Computed values

Si vacancy in CaSi2 (space group R-3m) (the 6c Si site whose nearest neighbor is Si at 2.38 Å) was studied in r2SCAN + dilute-defect thermodynamics (remark: not checked against measurements), where its effective defect formation energy in the stoichiometric compound at low temperature equals 0.94 eV.
Interstitial Al in Cu$_2$Al$_3$ (space group P-3m1) was studied in PBEsol + dilute-defect thermodynamics (remark: not checked against measurements), where its effective defect formation energy in the stoichiometric compound at low temperature equals 1.30 eV.
Within PBEsol + dilute-defect thermodynamics, interstitial Os in osmium monosilicide (space group Pm-3m) (remark: not checked against measurements; a host atom left its site as it relaxed; may not be converged with the cell's size) is found to have an effective defect formation energy in the stoichiometric compound at low temperature of 9.20 eV.
Interstitial Si in cobalt monosilicide (space group P2$_1$3) (displacing one Co atom from its lattice site) was studied in r2SCAN + dilute-defect thermodynamics (remark: not checked against measurements; may not be converged with the cell's size), where its effective defect formation energy in the stoichiometric compound at low temperature equals 6.52 eV.
Within RPBE + dilute-defect thermodynamics, interstitial Si in tungsten disilicide (space group I4/mmm) (remark: not checked against measurements; may not be converged with the cell's size) is found to have an effective defect formation energy in the stoichiometric compound at low temperature of 5.73 eV.
Off-center Zr on Si's site in zirconium disilicide (space group Cmcm) (Si (4c), 1NN: Si, 2.39 Å) was studied in r2SCAN + dilute-defect thermodynamics (remark: not checked against measurements), where its effective defect formation energy in the stoichiometric compound at low temperature equals 3.99 eV.
Within RPBE + dilute-defect thermodynamics, interstitial Cu in Cu$_3$Al (space group Pmmn) (axes labelled so that a is shorter than b) (remark: not checked against measurements; a host atom left its site as it relaxed) is found to have an effective defect formation energy in the stoichiometric compound at low temperature of 3.00 eV.
Interstitial Li in Al$_3$Li (space group Pm-3m) was studied in PBEsol + dilute-defect thermodynamics (remark: not checked against measurements; a host atom left its site as it relaxed; defects are too plentiful for the dilute model), where its effective defect formation energy in the stoichiometric compound at low temperature equals 1.98 eV.